Calculated properties

| formula | symmetry | method | V/N [Å3/atom] |
|---|---|---|---|
| Hf4CN3 | Cmmm | HSE06 | 11.8 |